Mo2S3Te [P3m1] (-1% uniaxial strain along [11-20]) was studied in rVV10, where its energy difference ΔE with respect to the unstrained lattice equals 1.090 meV per atom and its uniaxial normal stress (compression negative) equals -1.740 GPa.
Within PET-OMat-S (machine-learned potential), Sn<sub>3</sub>SeTe<sub>2</sub> [I4/mmm, tetragonal] (+5.4% shear strain between [001] and [100]) is found to have an energy difference ΔE with respect to the unstrained lattice of 2.686 meV per atom and a shear stress σ<sub>s</sub> of 0.520 GPa.
Within PET-MAD-S 1.6+D3(BJ) (machine-learned potential), polar orthorhombic HfO<sub>2</sub> [Pca2<sub>1</sub>, orthorhombic] (+1.6% uniaxial strain along [010]) is found to have an energy difference ΔE with respect to the unstrained lattice of 3.047 meV per atom and a uniaxial normal stress (compression negative) of 5.591 GPa.
Within GFN1-xTB (tight binding), SnGe [F-43m] (+1% uniaxial strain along [111]) is found to have an energy difference ΔE with respect to the unstrained lattice of 0.597 meV per atom and a uniaxial normal stress (compression negative) of 0.697 GPa.
Within PET-OMAD-S (machine-learned potential), ordered V<sub>5</sub>Sn<sub>1.5</sub>Si<sub>1.5</sub> [P-62m, hexagonal] (-3.6% biaxial strain in the (10-10) plane) is found to have an energy difference ΔE with respect to the unstrained lattice of 25.73 meV per atom and a direction-averaged in-plane stress σ<sub>ip</sub> (positive for tension) of -7.515 GPa.
NbW<sub>2</sub>IrO<sub>8</sub> [Cmmm, orthorhombic] (+3.38% shear strain between [100] and [010]) was studied in PET-OMAD-S (machine-learned potential), where its energy difference ΔE with respect to the unstrained lattice equals 0.806 meV per atom and its shear stress σ<sub>s</sub> equals 0.895 GPa.
Within MACE-MPA-0 (machine-learned potential), FeCoNi [Amm2, orthorhombic] (-3% biaxial strain in the (001) plane) is found to have an energy difference ΔE with respect to the unstrained lattice of 21.69 meV per atom and a direction-averaged in-plane stress σ<sub>ip</sub> (positive for tension) of -10.64 GPa.
A two-dimensional structure of AuBr (+1% biaxial strain in its plane) was studied in DFT (r2SCAN), where its energy difference ΔE with respect to the unstrained lattice equals 0.430 meV per atom and its avg. in-plane σ<sub>2D</sub> (tension > 0) equals 0.184 N/m.